crystal & space group & case & method & remark & result \\
\hline
near-interface V_O plus Cl for SiO$_{2}$ on Si$_{3}$N$_{4}$ & - & d$_{int}$ = 0.2 Å (in a-Si$_{3}$N$_{4}$, from interface #1) & HISS & one site in one model; the defect moves or rebonds away from this site; the same calculation in HSE06 missed its lab check & thermodynamic charge-state transition energy (+1/-1) measured from the valence band top of amorphous Si$_{3}$N$_{4}$ 2.52 eV \\
amorphous LaAlO3 & - & reaction Al-O + CH3OH → Al-OCH3 + H-O of one molecule with one Al-O bond, at one 1.75 Å bond picked as typical, with the attacked Al bonded to 4 O, and the leaving O to 2 Al and 2 La at angles of 85°, 121° and 126° to the bond & r2SCAN on r2SCAN+rVV10 geometries & barely checked against measurements; a learned potential made the glass; other bonds change too; probably about 0.2 eV too low, to judge by coupled cluster on molecules; the search is unsure in glasses with a metal; includes the molecule's move from another atom, where it may react more easily; the attacked bond doesn't fully break; a higher saddle may lie on the way & activation energy relative to the molecule's lowest-energy state next to the bond 0.68 eV \\
Ge–O bond-breaking reaction in aqueous HF$_{2}$⁻ etching of SiGe oxide, modeled by the Ge(OH)F$_{2}$-OSiH$_{3}$ cluster & - & 3 additional explicit H₂O, etchant at 1 mol L⁻¹, associative reaction path & r2SCAN-D4/SMD//B3LYP-D4 & this method missed its lab check & G$_{rel}$ of the product complex (25 °C, reference: infinitely separated reactants) -64.0 kJ mol⁻¹ \\
cubic MgZn$_{7}$Se$_{8}$ & F$\bar{4}$3m & Ge on the Zn site (Ge$_\text{Zn}$), alloy with ordered site occupancy, 4b crystallographic site with 4 adjacent selenium atoms, 2.47 Å away on average & HSE06 & the host's gap may be too narrow & double donor level (+2/+1) above E$_{v}$ 1.08 eV; double donor level (+2/+1) below E$_{c}$ 1.42 eV; donor level (+1/0) above E$_{v}$ 1.34 eV; donor level (+1/0) below E$_{c}$ 1.16 eV \\
cassiterite (SnO$_{2}$) & - & Al–Ta complex (Al$_\text{Sn}$–Ta$_\text{Sn}$), charge +1, spin 1/2, about Cs symmetry, nucleus: Ta with 6 O at 1.92 to 2.06 Å, part of the defect, 4.7 Å from the atom with the most spin & PBEsol on HSE06 geometries & transition-metal guests' couplings missed their lab check; the isotropic part lacks core polarization & tantalum-181 axial hyperfine constant (A∥ − a)/2 0.06 MHz \\
tin replacing one silicon atom 0.5 Å beneath the C54-phase TiSi$_{2}$(131) surface terminated by silicon and titanium & - & unit cell with a < b < c & BEEF-vdW on rescaled rev-vdW-DF2 geometries & the same calculation in rev-vdW-DF2 missed its lab check on pure metals & impurity formation energy E$_{form}$ for Sn in place of Si, relative to the elemental solids α-Sn and Si 0.46 eV; segregation energy relative to the equivalent site 4.6 Å below the surface (negative if this site is favored) -1.05 eV \\
H-covered Si(111) & - & neutral Pb atom on Si's site, 1.15 nm² cell & RPBE//r2SCAN+rVV10 & r2SCAN+rVV10 missed its lab check & energy of the substituent in the top layer relative to layer 8 (negative if favourable) 0.13 eV; ΔE$_{seg}$ from layer 8 to layer 2 (negative values favour segregation) -0.07 eV; segregation energy from layer 8 to layer 3, negative if favorable -0.14 eV; ΔE$_{seg}$ from layer 8 to layer 4 (negative values favour segregation) -0.03 eV \\
YAG (Y$_{3}$Al$_{5}$O$_{12}$) & Ia$\bar{3}$d & Re on the Al site (Re$_\text{Al}$), Wyckoff 16a site, 6-fold coordinated by O, mean neighbour distance 1.92 Å & r2SCAN & - & net atomic charge of Re from Bader analysis, defect charge state +4 3.16 e; net atomic charge of Re from Bader analysis, defect charge state +3 2.91 e; net atomic charge of Re from Bader analysis, defect charge state +2 2.62 e; net atomic charge of Re from Bader analysis, defect charge state +1 2.27 e; net atomic charge of Re from Bader analysis, defect charge state 0 1.78 e; net atomic charge of Re from Bader analysis, defect charge state -1 1.40 e \\
(101)-oriented alpha-cristobalite SiO$_{2}$ with 4.9 Q3 Si-OH surface sites per nm² & - & loss peak (mostly the O-H stretch of OH bonded to Hf; the lower in wavenumber of 2 such) in the infrared difference spectrum (after less before, reacting groups only, field normal to the surface, 20 cm-1 line width) of the step Hf-O-H* + SiH(NMe2)3 → Hf-O-SiH(NMe2)2* + HNMe2 (earlier: HfCl4 binds at O-H and loses Cl as HCl, then H2O replaces the grafted group's Cl with OH, releasing HCl (three times)), cell covering 1.6 square nanometres & r2SCAN+rVV10 & such values missed their lab check in r2SCAN+rVV10; the product may have lower forms & ν̃_harm 3805 cm-1 \\
HF$_{2}$⁻ attack with Si–N bond breaking at the SiF$_{2}$-NH site of a SiF$_{2}$NH(SiH$_{2}$NH) ring cluster representing silicon nitride in aqueous medium & - & 3 additional explicit H₂O, etchant at 1 mol L⁻¹, associative reaction path & LC-ωPBE-D3(BJ)/SMD//B3LYP-D4 & this method missed its lab check & Gibbs free energy of the reactant complex relative to the separated reactants at 25 °C 29.8 kJ mol⁻¹; Gibbs free energy of the first intermediate (adduct) relative to the separated reactants at 25 °C -6.8 kJ mol⁻¹; ΔG‡ of TS2 (2 H transfers) measured from the separated reactants at 25 °C -11.2 kJ mol⁻¹; Gibbs free energy of the second intermediate (adduct) relative to the separated reactants at 25 °C -66.4 kJ mol⁻¹; Int3 adduct free energy vs. free reactants (25 °C) -67.8 kJ mol⁻¹; TS3 free energy vs. free reactants (Si-N bond rupture, 25 °C) -59.9 kJ mol⁻¹ \\
amorphous In-Ga oxide (In:Ga = 3:1) & - & O atom (bonded to 3 In at 2.03 to 2.16 Å), defect-free, quenched sample 6 & r2SCAN with semicore states & such values missed their lab check; a learned potential made the glass & ¹⁷O quadrupole coupling C_Q (eQV_zz/h) 5.86 MHz \\
CaF2 & Fm-3m & La on Ca's site next to interstitial F, in its lowest form at each charge & HSE06 & the supercell may bias an open shell's anisotropy; not checked against measurements & lowest diagonal component of the elastic dipole tensor in its principal axes, for charge state +1 and a Fermi level at the valence band edge (positive if it swells the crystal) 6.7 eV; intermediate principal double-force moment of the defect (elastic dipole, positive = expansive), charge +1, Fermi level at the top of the valence band 9.6 eV; largest eigenvalue of the defect force-dipole tensor at charge +1, with the Fermi level at the valence band edge (positive when the defect expands the lattice) 10.0 eV \\
one H atom on free-standing monolayer 1H-WS2 with two S vacancies, one in each face and as close as they can be & - & where it lands & HSE06-D3(BJ) on r2SCAN+rVV10 geometries & - & M$_{tot}$ (spin) 1 μB; calculated E$_{LUMO}$ − E$_{HOMO}$ at Γ (79 sheet atoms per periodic cell) 0.95 eV \\
Pd vacancy on MnP-structured PdSi(011) with Si termination & - & most stable termination, unreconstructed & PBEsol + transition-state theory with r2SCAN vibrations & the same calculation in r2SCAN missed its lab check on pure metals' adatoms; its lowest form is Si vacancy plus Si on Pd's site; a lower path may exist; this ideal face wouldn't be stable in equilibrium & base-10 logarithm of the defect diffusion coefficient (cm²/s) parallel to [100] at 300 °C -10.7; log10 [δ_sD_s (cm³/s)] along [100], 100 °C, stoichiometric compound -29.4; log10 [δ_sD_s (cm³/s)] along [100], 300 °C, stoichiometric compound -22.1; log10 [δ_sD_s (cm³/s)] along [100], 400 °C, stoichiometric compound -20.1 \\
the reaction CH3OH* → CH2OH* + H* on Rh(111) precovered with 3.0 PF3 per nm² & - & 1.01 nm² cell & optB88-vdW//rev-vdW-DF2 & not checked against measurements & ΔE of reaction with adsorbates at infinite separation -0.01 eV \\
ferroelectric orthorhombic HfO$_{2}$ & - & Si–Ti complex (Si$_\text{Hf}$–Ti$_\text{Hf}$), charge -3, spin 3/2, about C1 symmetry, nucleus: O with 1 Si at 1.70 Å and 2 Hf at 2.09 to 2.23 Å, 3.18 Å from the atom with the most spin & r2SCAN on HSE06 geometries & a state with opposed spins is lower; the ground state is unsure; the electron may be partly the host's own & local spin population from Voronoi analysis 0.043 electrons \\
initially clean Si(100)-p(2×2) with buckled dimers after adsorption of 6.8 HCl molecules per nm² & - & reaction HCl(g) → HCl(surface, split or whole), simulation cell with a 1.18 nm² cross-section parallel to the surface & r2SCAN+rVV10 & this method missed its lab check on metals; a rebuilt layer, which a real surface needn't reach & average reaction energy from 5.1 per nm² to this coverage -0.92 eV \\
amorphous oxide of In and Zn in the atomic ratio 5:1 & - & O atom (of a hydroxyl; neighbours Zn at 2.01 Å (which has 4 O), In at 2.17 Å (5 O); H at 0.968 Å; 0.97 Å from the defect) at interstitial H (charge +1; as a hydroxyl; nearest metals Zn at 2.4 Å, In at 2.7 Å, In at 2.8 Å, In at 3.0 Å and In at 3.5 Å) & r2SCAN & such values missed their lab check; a learned potential made the glass & ¹⁷O quadrupole coupling C_Q (eQV_zz/h) -5.79 MHz; electric-field-gradient (EFG) asymmetry η 0.49 \\
Zn vacancy with added H near the interface of amorphous Al2O3 on ZnO(11-20) & - & 2.3 angstroms inside the ZnO from interface 1 & HSE06 & one site in one model; not checked against measurements & binding energy (positive if bound) relative to interstitial H 5.5 Å into the ZnO, Fermi level at mid-gap of ZnO 2.52 eV; E$_{bind}$(H) w.r.t. H_i 5.5 Å into ZnO, positive if bound, E$_{F}$ at CBM(ZnO) 2.62 eV \\
transition state for H diffusion into Al-terminated NiAl(100) & - & the least strongly bound of 10.6 H/nm² adsorbed atoms (7 per cell), the others staying on the surface, on the path between its preferred site in the top 2.15 Å and its preferred site 2.15 to 4.3 Å below the surface & rev-vdW-DF2 & - & H z-coordinate relative to the top atoms of the clean slab (positive towards vacuum) -5.29 Å; minimum H–Ni interatomic distance 1.55 Å; minimum H–Al interatomic distance 1.76 Å; r(H···H) to the closest other H in the layer 6.77 Å; H Bader charge -0.64 e \\
gas-phase ligand exchange Ru(acac)2(CO)2 + SiH2I2 → Ru(acac)I(CO)2 + SiH2IOC(CH3)(CHC(CH3)(O)) & - & acac: acetylacetonate & ωB97X-D3(BJ) (ωB97X-V for some structures) & - & molar activation entropy from infinitely separated reactants along the singlet reaction path at 1 bar and 298 K -195.5 J/(mol K); zero-point energy of the singlet transition state relative to the separated reactants 1.8 kJ mol⁻¹ \\
silicon dangling bond with two Si neighbors and one O neighbor, near the interface between Si(001) and HfSiO$_{4}$ & - & 0.6 Å into the Si from interface 2, the lower (001) face of Si against HfSiO4, total charge 0, reaction: Si• + HCl → Si-Cl + H & r2SCAN & one path at one site in one model; the released atom ends up bonded, not free; an end point may not be fully relaxed; the path dips below its end; not checked against measurements & ΔE = E$_{final}$ − E$_{initial}$ -0.29 eV \\
4H-SiC (P63mc) with Mn on 6.25% of the C sites (3.0×10²¹ cm⁻³) & - & periodic array of neutral dopants, site beside 4 Si (hexagonal), at the undoped r2SCAN lattice, site symmetry m, no spin-orbit coupling & LAK on r2SCAN geometries & not checked against measurements; another form is close in energy, and other methods may prefer it & calculated mean energy of the 2nd-lowest spin-minority impurity band within the band gap above the VB edge 0.89 eV; calculated energy of the bottom of the second-lowest minority-spin in-gap impurity band above the valence-band maximum 0.57 eV; calculated top of the second-lowest in-gap impurity band (minority spin) vs. VBM 1.34 eV; filled fraction of the second-lowest in-gap impurity band (minority spin) 100 %; percentage of the second-lowest minority-spin in-gap impurity band on Mn 58 %; share of the second-lowest minority-spin intragap impurity band carried by the host atoms adjacent to the Mn dopant 18 % \\
hydroxylated ($\bar{1}$11) face of monoclinic-phase ZrO$_{2}$ bearing 4.5 bridging OH groups per square nanometer & - & surface Zr atom (bonded to 6 O, and to Cl of the adsorbate; 1.7 Å below the adsorbate-free surface's top heavy atom) beside reacted HfCp2Cl2 (split into C10H10ClHf (on O) and Cl (on Zr)), surface coverage 0.75 nm⁻² & PBEsol ΔSCF on r2SCAN+rVV10 geometries & its lab check passed, but had no case like this; other products may be lower; less sure for a transition metal in a compound & binding energy offset of the zirconium 3d5/2 photoemission peak from the substrate's own peak 0.09 eV \\
clean (10$\bar{1}$0) surface of wurtzite ZnO & - & N atom (in H3N2; bonded to H and N, and to Zn of the surface) of the adsorbed product of the step N2H4 → NHNH2* + H* (N2H4 dissociates at a bond to H), surface coverage 0.75 nm⁻² & PBEsol ΔSCF on r2SCAN+rVV10 geometries & not checked against measurements; the product may have lower forms & ΔBE(N 1s) vs. N bonded to 2 H and N in N$_{2}$H$_{4}$(g) -2.49 eV \\
single interstitial Zn atom in a-Ti$_{35}$Al$_{15}$N$_{50}$ & - & optimized from starting points in the largest free-volume pockets, avg. over sites & PBEsol on r2SCAN geometries & the same calculation in r2SCAN missed its lab check; a learned potential made the glass; single hops understate the barrier to diffusion & minimum migration energy for one hop 1.14 eV; solution energy at the saddle point of the lowest-barrier hop, relative to bulk Zn 2.20 eV \\
reaction Al(CH3CH(CH2)CH3)(acac)* → Al(acac)* + CH3CH(CH2)CH3* on Al/Cu-terminated θ-CuAl2(101) & - & acac: acetylacetonate & rev-vdW-DF2 & this method puts whole depositions too far uphill & ΔE of reaction with adsorbates at infinite separation 0.71 eV \\
amorphous phase of In-Ga-Zn-O with 1:2:1 cation stoichiometry & - & Ga atom (bonded to 4 O; to 5 O without the defect; 2.51 Å from the defect) at an O vacancy holding one H (charge +1; as H on metal; the missing O was bonded to 2 In, 1 Ga and 1 Zn; nearest metals Zn at 2.0 Å, In at 2.2 Å, In at 2.3 Å, Ga at 2.5 Å and In at 3.3 Å) & HSE06 on r2SCAN geometries & such values missed their lab check; a learned potential made the glass & C_Q (e²qQ/h) of ⁷¹Ga 13.2 MHz \\
zinc-blende GaAs & F-43m & Ta on Ga's site, charge +2, no free-carrier scattering, 1e20 defects/cm³ & PBEsol (partly with r2SCAN force constants) + T-matrix and Boltzmann transport & the same calculation in r2SCAN missed its lab check on dopants that give free carriers; the defect's scattering is probably a little low; from a small supercell, whose images affect the defect strongly & average phonon-defect scattering rate at 0.5 THz 0.14 ns⁻¹; average phonon-defect scattering rate at 1 THz 3.8 ns⁻¹; average phonon-defect scattering rate at 1.5 THz 72 ns⁻¹; average phonon-defect scattering rate at 2 THz 93 ns⁻¹; average phonon-defect scattering rate at 3 THz 55 ns⁻¹; average phonon-defect scattering rate at 4 THz 100 ns⁻¹ \\
the reaction Al(C2H5)3* + ZrCl4* → Al(C2H5)3Cl* + ZrCl3* on Al-terminated D023-ZrAl3(110) & - & - & harmonic transition-state theory on RPBE//rev-vdW-DF2 & further bonds break past the saddle & log10 k$_{fwd}$ (s⁻¹ per site, unit coverages) at 200 °C -1.9; log10 k$_{fwd}$ (s⁻¹ per site, unit coverages) at 300 °C 0.8; log10 k$_{fwd}$ (s⁻¹ per site, unit coverages) at 400 °C 2.6; log10 of the reverse rate constant in s⁻¹ at 300 °C, per site at unit coverages 2.8 \\
rhombohedral LiNbO$_{3}$ & R3c & Ta on the Li site (Ta$_\text{Li}$) & DD-RSH-CAM & spin-orbit coupling matters here, and is left out; less sure for a partly filled d or f shell & triple donor level (+3/+2) below E$_{c}$ 0.85 eV \\
perovskite BaTiO3 with 1 La for Ba and 1 Li for Ba in 8 formula units & - & lowest arrangement found, stress-free, space group P4mm, pseudocubic axes a ≤ b ≤ c & PBEsol & not checked against measurements; the cell is polar, so this may be a frozen ferroelectric's response; includes local shifts around the defects & point-charge polarization with formal ionic charges 28.4 μC cm⁻² \\